TeSO4 [C2/c, No. 15] / DFT-r2SCAN (remark: doubtful: it includes the strain energy of another functional's geometry) / E_form: -1.06 eV atom⁻¹